Computed values

crystal & case & theory & remark & thermochemical reaction threshold ΔE(0 K) [eV] \\
\hline
gas-phase ion-pair formation e⁻ + Mn(MeCp)(CO)2 → Mn(CO)2⁺ + MeCp⁻ + e⁻ & - & PBE0-D3(BJ)//ωB97X-D3(BJ) & not checked against measurements; a ground state's spin is unsure & 8.42 \\
gas-phase ion-pair formation e⁻ + AlCl3(NHMe2) → AlCl2(NHMe2)⁺ + Cl⁻ + e⁻ & - & PBE0-D3(BJ)//ωB97X-D3(BJ) & not checked against measurements & 7.68 \\
the gas-phase ion-pair formation e⁻ + BH2Ph → BH2⁺ + Ph⁻ + e⁻ & - & r²SCAN-D4//ωB97X-D3(BJ) & not checked against measurements & 12.51 \\
gas-phase dissociative ionization e⁻ + PdCp(NH2) → PdCp + NH2⁺ + 2 e⁻ & - & PBE0-D3(BJ)//ωB97X-D3(BJ) & not checked against measurements; a structure keeps a stray imaginary mode & 13.33 \\
dissociative attachment process e + SiF$_{3}$(OSiH$_{3}$) → F + SiF$_{2}$(OSiH$_{3}$)⁻ in the gas phase & - & CCSD(T)//ωB97X-D3(BJ) & not checked against measurements & 4.88 \\
gas-phase dissociative ionization e⁻ + InHMe → InMe + H⁺ + 2 e⁻ & - & PBE0-D3(BJ)//ωB97X-D3(BJ) & not checked against measurements & 15.01 \\
gas-phase dissociative ionization e⁻ + CF3CF=CHF → CF3CFCH⁺ (rearranged) + F + 2 e⁻ & parent molecule: (Z)-1,2,3,3,3-pentafluoropropene & r²SCAN-D4//ωB97X-D3(BJ) & - & 12.82 \\
the gas-phase dissociative electron attachment e⁻ + CF3COMe → CF3CO⁻ + CH3 & parent molecule: 1,1,1-trifluoroacetone & r²SCAN-D4//ωB97X-D3(BJ) & not checked against measurements & 2.19 \\
the gas-phase dissociative ionization e⁻ + PH(NH2) → PH + NH2⁺ + 2 e⁻ & - & ωB97M-V//ωB97X-D3(BJ) & not checked against measurements; a structure keeps a stray imaginary mode & 14.50 \\
the gas-phase ion-pair formation e⁻ + NbBr2 → NbBr⁺ + Br⁻ + e⁻ & - & B2GP-PLYP-D3(BJ)//ωB97X-D3(BJ) & not checked against measurements & 8.26 \\
dissociative (e,2e) reaction of gas-phase MoSF leading to neutral MoS and the F⁺ ion & - & B2GP-PLYP-D3(BJ)//ωB97X-D3(BJ) & not checked against measurements & 23.10 \\
gas-phase dissociative ionization e⁻ + Ni(vtms)(CO)2 → Ni(CO)2⁺ + SiMe3(vinyl) + 2 e⁻ & vtms: vinyltrimethylsilane & PBE0-D3(BJ)//ωB97X-D3(BJ) & not checked against measurements; the double hybrid and the other functionals disagree & 9.07 \\